Simulation summary

tetragonal Hg$_2$SiTe$_4$ (space group I$\bar{4}$2m) was studied in TM, where its m$_e$* equals 0.11 m_0.
Within r²SCAN+SOC, trigonal Nb$_2$TiZrN$_4$ (space group P3m1) is found to have a density of states N(E) averaged over approximately E$_F$ ± 0.4 eV of 0.311 states/eV per atom.
A neutral N interstitial in U2N2S (space group P-3m1) (30-atom cell, from the pure elements) was studied in PET-OMat-S (machine-learned potential), where its E$_{form}$ equals 0.36 eV.
Within r²SCAN, monoclinic Pt$_2$IrMo$_3$(100) (space group P2/m) (4.9 Å film) is found to have a surface energy γ of 2.38 J/m².
Neutral V$_{\mathrm{Cd}}$ (next to 2 S and 2 Te) in orthorhombic Hg$_2$Cd$_2$STe$_3$ (space group Pmm2) (32-atom cell, from the pure elements) was studied in HSE06 (remark: doubtful: it includes the strain energy of another functional's geometry), where its E$_{form}$ equals 3.34 eV.
hexagonal Ni$_5$Si(10$\bar{1}$0) (space group P$\bar{6}$2m) (3.7 Å film) was studied in HSE06 (remark: doubtful), where its vacuum work function equals 3.86 eV.
orthorhombic Ga$_2$IrLa$_5$ (space group Pbam) was studied in r²SCAN, where its density of states N(E) averaged over approximately E$_F$ ± 0.4 eV equals 0.982 states/eV per atom.
monoclinic AlGa$_5$N$_5$P (space group Cm) was studied in r²SCAN, where its cell length a equals 12.14 angstrom, its b-axis length equals 3.277 angstrom, its unit-cell parameter c equals 7.803 angstrom and its angle β between the conventional lattice vectors a and c equals 105.5 °.
trigonal Al$_3$CuAg(11$\bar{2}$0) (space group P$\bar{3}$m1) (8.4 Å film) was studied in GGA-PBEsol, where its calculated energy band gap equals 0.00 eV.
Within r²SCAN, the (11-20) surface of KLiHgF6 (space group P312) (5.4 Å film) is found to have an electron affinity χ of 7.39 eV.
I$_{\mathrm{Te}}$ (site 4 of 6) in monoclinic Ge$_3$Bi$_2$Te$_6$ (space group Cm) (1 in 18) was studied in rVV10, where its density of states N(E) averaged over approximately E$_F$ ± 0.4 eV equals 0.400 states/eV per atom.
Within GGA-PBEsol, monoclinic ZnSr$_2$NP (space group P2$_1$/m) is found to have a bulk modulus K of 60 GPa.